With PET-OMAD-S (machine-learned potential), we obtain for LiPd2Pb [Fm-3m] an elastic constant C11 of 91.87 GPa, an elastic constant C12 of 106.7 GPa and an elastic constant C44 of 37.50 GPa.

With MACE-MPA-0 (machine-learned potential), we obtain for Ag2SiTeO6 [R3, no. 146] an elastic constant C11 of 215.6 GPa, an elastic constant C12 of 95.40 GPa, an elastic constant C13 of 52.45 GPa, an elastic constant C33 of 127.5 GPa and an elastic constant C44 of -0.94 GPa.

With DFT (r2SCAN), we obtain for CsNaHI [P4mm, no. 99] an elastic constant C11 of 22.50 GPa, an elastic constant C12 of 6.35 GPa, an elastic constant C13 of 3.78 GPa, an elastic constant C33 of 28.20 GPa and an elastic constant C44 of -1.21 GPa.

Calculations on Mn2Ag4GaPb [R-3m] with PET-OMat-S (machine-learned potential) yield an elastic constant C11 of 114.3 GPa, an elastic constant C12 of 63.55 GPa, an elastic constant C13 of 54.34 GPa, an elastic constant C33 of 101.6 GPa and an elastic constant C44 of 8.11 GPa.

Calculations on Sr3Nb2O8 [R-3m, no. 166] with DFT (r2SCAN) (remark: doubtful: the cell is unstable against strain in DFT) yield an elastic constant C11 of 107.3 GPa, an elastic constant C12 of 47.43 GPa, an elastic constant C13 of 72.49 GPa, an elastic constant C33 of 221.6 GPa and an elastic constant C44 of -7.64 GPa.

Calculations on LaAlSe3 [I-4m2, no. 119] with PET-OMat-S+D3(BJ) (machine-learned potential) (remark: doubtful: the cell is unstable against strain in DFT) yield an elastic constant C11 of 110.0 GPa, an elastic constant C12 of 46.04 GPa, an elastic constant C13 of 25.73 GPa, an elastic constant C33 of 112.8 GPa and an elastic constant C44 of -0.42 GPa.

With PET-OMat-S (machine-learned potential), we obtain for CsNaSnN2 [P-4m2] an elastic constant C11 of 65.25 GPa, an elastic constant C12 of 43.06 GPa, an elastic constant C13 of 18.21 GPa, an elastic constant C33 of 59.59 GPa and an elastic constant C44 of -2.56 GPa.

Calculations on Sr4HgSnS6 [P-3m1, no. 164] with PET-OMat-S (machine-learned potential) yield an elastic constant C11 of -33.62 GPa, an elastic constant C12 of 149.6 GPa, an elastic constant C13 of 34.49 GPa, an elastic constant C33 of 78.56 GPa and an elastic constant C44 of -116.0 GPa.